Calculations on Cd6SnS3Se4 (Cm) (on the lattice of Pb6SnS3Se4) with DFT-PBEsol yield a hole mass (harmonic mean over directions) of 0.890 m_e.